Calculated properties

scandium aluminum nitride Sc₆AlN₇ (space group #12), (100) surface, 9.8 Å film by DFT-PBEsol → surface energy 1.95 J m⁻²
niobium tungsten molybdenum carbide Nb₂W₂Mo₃C₇ (space group #156), carbon-site phosphorus (site 1 of 7), 4.76% P by HSE12 → DOS near EF (about ±0.4 eV) 0.224 states/eV per atom
KTaO3 (space group Pm-3m), Ti substituting for K, 1 in 8 by PBEsol+DMFT → maximum long-time d-shell magnetic moment in the paramagnetic phase 1.706 μ_B, largest unscreened (instantaneous) d-shell local moment 1.918 μ_B
intermetallic IrSn₂ (space group #225), iridium-site platinum, 1 in 8 by DFT (LDA) → DOS near EF (about ±0.4 eV) 0.431 states/eV per atom
yttrium indium nitride Y₆In₂N (space group #225), indium-site thallium, 1 in 8 by rMS-RPBEl (remark: doubtful) → DOS near EF (about ±0.4 eV) 0.740 states/eV per atom
intermetallic NbPt₁₂Al₃ (space group #123), neutral vacancy on the aluminum sublattice (site 1 of 2), 32-atom cell by r²SCAN+SOC → DOS near EF (about ±0.4 eV) 0.550 states/eV per atom
SrCaSi4 (space group I-4m2), (100) surface, 6.5 Å film by DFT-r2SCAN → computed band gap 0.00 eV
CsCl2 (space group P-1), neutral O interstitial, 30-atom cell by HISS (remark: doubtful: the step to a band edge, which was taken from another method's bands, may not hold here) → computed maximum bandgap in the neighbourhood of the Fermi energy 4.075 eV, computed energy gap between occupied and unoccupied states 4.075 eV
intermetallic NbV₄Fe₅ (space group #123), (110) surface, 4.0 Å film by WC (remark: doubtful) → DOS near EF (about ±0.2 eV) 0.992 states/eV per atom, electron spin polarization in an energy window around EF -17.71 %, highest spin moment of any atom 1.311 μ_B
intermetallic Pd₂Au₆Al, slab model of the (100) surface, about 14 Å thick (on the ordered crystal's own axes), with Ag for the outermost Au by DFT-r2SCAN → E_vac − EF 4.45 eV
Bi₂SeS₃ (space group #8) by r²SCAN+rVV10 (remark: doubtful: it includes the strain energy of another functional's geometry) → enthalpy of formation -0.41 eV per atom
intermetallic CrFe₂Ni₅ (space group #139) by MEAM (force field) → bulk elastic modulus 185 GPa
tin cadmium sulfide Sn₃Cd₂S₅ (space group #12) by MS-PBEl → computed band gap 0.22 eV
Hf2VS4Te2 (space group C2/m) by HSE06+D3(BJ) → electron spin polarization in an energy window around EF 42.12 %, highest spin moment of any atom 1.779 μ_B
niobium vanadium oxide NbVO₄ (space group #26) by DFT-PBEsol (remark: doubtful: the cell and its end members may not have kept one structure) → ΔE_mix vs. Pnma VO₂ and Pnma NbO₂ -40.44 meV/atom
intermetallic Ta₂RuPt (space group #139), ruthenium-site cobalt, 1 in 8 by DFT-r2SCAN → ΔE_sub 0.79 eV
intermetallic AuAgIn (space group #107), (110) surface, 9.0 Å film by DFT (LDA) (remark: doubtful) → DOS near EF (about ±0.2 eV) 0.281 states/eV per atom
hafnium boride HfB₁₂ (space group #225), boron-site gallium, 2.08% Ga by r²SCAN-L → DOS near EF (about ±0.4 eV) 0.117 states/eV per atom
Sr2LaCoMnO7 (space group I4mm), neutral Sr vacancy (9-fold site), 48-atom cell, from the pure elements by DFT-HSE06 (remark: doubtful: it includes the strain energy of another functional's geometry) → formation energy E_f 8.20 eV
Cs2In2As2O (space group C2/m) by DFT-HSE06 → minimum distance between any two atoms 2.079 angstrom
intermetallic InAu (space group #221) by rSCAN → DOS near EF (about ±0.4 eV) 0.388 states/eV per atom
yttrium scandium indium nitride YScInN₃ (space group #59) by PET-OMat-S (machine-learned potential) → lowest Γ-point phonon frequency excluding acoustic modes (imaginary reported as negative) 81.32 cm-1
ScPd6Ga2 (space group C2/m), (010) surface, 6.7 Å film by OFR2 → DOS near EF (about ±0.2 eV) 0.433 states/eV per atom
Sn₂BiSb₃Te₈ (space group #8), neutral vacancy on the antimony sublattice (site 2 of 3), 42-atom cell by DFT-HSE06 → computed maximum bandgap in the neighbourhood of the Fermi energy 0.447 eV, computed energy gap between occupied and unoccupied states 0.000 eV
intermetallic Fe₇Ir (space group #123), iridium-site ruthenium, 1 in 4 by DFT-r2SCAN → DOS near EF (about ±0.4 eV) 0.704 states/eV per atom, electron spin polarization in an energy window around EF -40.35 %, total spin moment ms of the cell 79.31 μ_B, highest spin moment of any atom 2.901 μ_B
intermetallic Cu₅In (space group #189), (101̄0) surface, 11.9 Å film by HISS (remark: doubtful) → E_vac − EF 4.34 eV
cesium copper gold iodide Cs₂CuAuI₆ (space group #139), (100) surface, 16.1 Å film by PET-OMat-S+D3(BJ) (machine-learned potential) → surface energy 0.18 J m⁻²
lanthanum zinc nitride LaZn₃N₃ (space group #194), zinc-site aluminum (4-fold site), 1 in 18 by MACE-MPA-0 (machine-learned potential) → ΔE_sub -1.68 eV
intermetallic HfCu₂In (space group #225), (110) surface, 4.5 Å film by r²SCAN+SOC → E_vac − EF 4.17 eV
intermetallic Mg₃Ir₂RhIn₃ (space group #189), (101̄0) surface, 19.9 Å film by DFT (LDA) → DOS near EF (about ±0.2 eV) 0.431 states/eV per atom
intermetallic IrRh₂Zn (space group #119) by DFT-r2SCAN → DOS near EF (about ±0.2 eV) 0.650 states/eV per atom, average Fermi velocity 3.723 10⁵ m/s
Y₆AsSb₅ (space group #12), neutral yttrium-on-antimony antisite (site 2 of 3), 36-atom cell by mTASK → DOS near EF (about ±0.4 eV) 0.239 states/eV per atom